Simulation summary

SCAN predicts that TaSiP in P4/nmm, No. 129 has a formation energy of -0.61 eV/atom.